Computed values

The recoil ejection of F from the surface of initially bare cubic TaN(100), then modified (N replaced by 3 F: 2.6 per nm²) (6.487 eV primary knock-on atom F in the topmost position, 1 F–Ta bond to the slab, directed along the normal toward vacuum, 0.77 nm² cell, 0 K, one simulation) was studied in r2SCAN molecular dynamics (remark: the fragment may still share charge with the slab where its flight was stopped), where its max. F restoring force equals 3.71 eV/Å, its vertical distance risen by F at the point of strongest force equals 0.53 Å, its polar angle of the outgoing velocity as the F comes free equals 5 °, its parallel kinetic energy E_∥ of F on clearing the surface equals 0.01 eV, its slab kinetic energy as the F atom clears the surface equals 0.08 eV and its maximum displacement magnitude among slab atoms when the F recoil has just cleared the surface equals 0.27 Å.
Within r2SCAN molecular dynamics, the recoil ejection of F from the surface of initially bare diamond(100), with symmetric dimers (2×1), then modified (added F: 15.8 per nm²) (kick along the outward normal to the F atom, which has 1 F-C bond to the surface and is outermost, 1.01 nm² cell at 0 K, one trajectory after a recoil of 5.482 eV) is found to have a max. F restoring force of 4.81 eV/Å, a vertical distance risen by F at the point of strongest force of 0.44 Å, a polar angle of the outgoing velocity as the F comes free of 27 °, a parallel kinetic energy E_∥ of F on clearing the surface of 0.06 eV, a slab kinetic energy as the F atom clears the surface of 0.32 eV and a maximum displacement magnitude among slab atoms when the F recoil has just cleared the surface of 0.23 Å.
Within r2SCAN molecular dynamics, the recoil ejection of F from the surface of clean Cu(111) surface after addition of 9.1 F/nm² (single recoil event of 4.12 eV, outermost F knocked outward at 0° to the surface normal, 3 F-Cu bonds to the substrate, 0.66 nm² supercell at 0 K) is found to have a max. F restoring force of 2.77 eV/Å, a vertical distance risen by F at the point of strongest force of 0.53 Å, a polar angle of the outgoing velocity as the F comes free of 5 °, a parallel kinetic energy E_∥ of F on clearing the surface of 0.00 eV, a slab kinetic energy as the F atom clears the surface of 0.07 eV and a maximum displacement magnitude among slab atoms when the F recoil has just cleared the surface of 0.19 Å.